{"compound": "L12 Mn3Ge", "method": "HSE06", "remark": "doubtful", "lowest optical phonon frequency at Γ (imaginary shown as negative) [1/cm]": 153.2}
{"compound": "Mo1 V4", "space_group": "R-3m", "method": "PET-OMAD-S (machine-learned potential)", "formation enthalpy [eV atom⁻¹]": -0.1}
{"compound": "B1 Ga1 N1 Sb1", "space_group": "P3m1", "system": "biaxially strained by +2.4% in the (0001) plane", "method": "HSE06", "DOS within ~0.2 eV of E_F [states/eV per atom]": 0.094}
{"compound": "B1 Ga2 In1 Sb4", "space_group": "Pm", "system": "biaxially strained by +1% in the (001) plane", "method": "PBEsol", "remark": "without LO-TO splitting", "maximum zone-center phonon frequency (no LO-TO splitting) [1/cm]": 483}